DFT results

free-standing (011) slab of polar orthorhombic (Pca21) Hf$_{0.5}$Zr$_{0.5}$O$_2$ with 4 cation layers, polar axis: c, ordering: alternate Hf and Zr planes, adsorbates per 37 Å²: 1 OH⁻ on positive face, 1 H⁺ on negative face by r2SCAN+rVV10 (remark: not checked against measurements; sensitive to the arrangement of H; the k-mesh can miss a band edge) → electron affinity (from the bulk band edge, polarization's positive face) 2.71 eV, electron affinity (from the bulk band edge, polarization's negative face) 1.57 eV
the gas-phase dissociation InCl2(NHtBu) → InCl(NHtBu) + Cl by r2SCAN-D4//ωB97X-D3(BJ) (remark: not checked against measurements) → bond dissociation energy at 0 K 3.75 eV